First-principles data

crystal; space group; case; theory; remark; result; expt.
CHf2O6; C2, No. 5; -; DFT-LDA; -; hole effective mass (harmonic mean over directions) 2.774 m0; -
GaAl3P3As; Cm; +1% biaxial strain in the (001) plane; PBEsol+D3(BJ); -; hole effective mass (harmonic mean over directions) 0.265 m0; -
BaSrSnZrO6; Pmmm, No. 47; -; DFT-LDA; doubtful; hole effective mass (harmonic mean over directions) 1.116 m0; -
InAlO3; R3c, No. 161; (0001) biaxial strain, ε = -1%; GGA-PBEsol; -; "hole effective mass (harmonic mean over directions) 2.289 m0; strain energy 3.214 meV atom⁻¹; mean in-plane stress σ∥ (positive = tensile) -4.784 GPa"; -
PbZnTe2; P63mc, No. 186; -; GGA-PBE; -; hole effective mass (harmonic mean over directions) 0.863 m0; -
YInAl2N4; P2/m, No. 10; -; GGA-PBEsol; -; hole effective mass (harmonic mean over directions) 0.573 m0; -
CuCl; -; sheet; LDA (VWN); doubtful; hole effective mass (harmonic mean over directions) 2.868 m0; -
InGaY2N4; Pm, No. 6; -; GGA-PBEsol; doubtful; hole effective mass (harmonic mean over directions) 1.994 m0; -
beta-quartz germanium dioxide; -; external pressure of 4 GPa; GGA-PBEsol; doubtful; hole effective mass (harmonic mean over directions) 3.402 m0; -
LiI; P63/mmc; -; WC; doubtful; hole effective mass (harmonic mean over directions) 0.839 m0; -
rutile titanium dioxide; -; -; DFT-LDA; -; hole effective mass (harmonic mean over directions) 2.703 m0; TiO2 (anatase, I41/amd): hole mass 0.8 m_e (298 K)
Sn2GeSiO8; Pmmm, No. 47; -; r²SCAN; -; hole effective mass (harmonic mean over directions) 1.602 m0; -
ZrSi2O6; C222; +2% uniaxial strain along [100], other dimensions held; optB88-vdW; doubtful; hole effective mass (harmonic mean over directions) 2.381 m0; -
LaZrNO2; Pmma; at 5 GPa; revPBE; doubtful; hole effective mass (harmonic mean over directions) 0.615 m0; -
W3MoS5Se3; Pm, No. 6; -; DFT-LDA; -; hole effective mass (harmonic mean over directions) 0.819 m0; -
Na6SnWO8; P2; +1.2% biaxial strain in the (001) plane; GGA-PBEsol; doubtful; hole effective mass (harmonic mean over directions) 2.528 m0; -